DFT results

A slab cut parallel to the (010) plane of TiNb₃Ga₂ (with a thickness of about 13 Å, orientation given in the ordered crystal's own axes) was studied in LDA, where its electron work function equals 4.50 eV.
Within r2SCAN, a slab cut parallel to the (001) plane of Y₂Pt₆Al (roughly 12 angstroms thick, using the ordered phase's crystallographic axes, outermost platinum atoms replaced by palladium) is found to have an electron work function of 4.23 eV.
A (110) slab of FeRhCoGa in F4̄3m, no. 216 (8.2 Å thick) was studied in LDA, where its electron work function equals 4.89 eV.
Within r2SCAN+rVV10, a (010) slab of PdNiAu₂Sn₆ in P2₁/c, no. 14 (6.4 Å thick) is found to have an electron work function of 4.40 eV.
A (010) slab of Zr₂PtGe in P2₁/m, no. 11 (7.8 Å thick) was studied in HISS, where its electron work function equals 3.79 eV.
Within BEEF-vdW, a (110) slab of MoRhPt in I4mm, no. 107 (3.9 Å thick) is found to have an electron work function of 5.07 eV.
Within PBEsol+SOC, a slab cut parallel to the (001) plane of Nb₂Ru (with a thickness of about 10 Å) is found to have an electron work function of 4.13 eV.
The (110) surface of Li2CdSb in Fm-3m (4.7 Å film) was studied in PBEsol, where its electron work function equals 3.58 eV.
Within r2SCAN, a (100) slab of Fe₅Ga in C2/m, no. 12 (3.4 Å thick) is found to have an electron work function of 3.85 eV.
Within r2SCAN+rVV10, a (100) slab of Y₅CS₅ in C2/m, no. 12 (11.5 Å thick) is found to have an electron work function of 3.29 eV.
Within r2SCAN+SOC, a (110) slab of La₂RuPd in Fm3̄m, no. 225 (7.5 Å thick) is found to have an electron work function of 3.16 eV.
A slab cut parallel to the (100) plane of WPt₂Ni (~10 Å thick ({110} of the parent tetragonal lattice)) was studied in WC, where its electron work function equals 5.07 eV.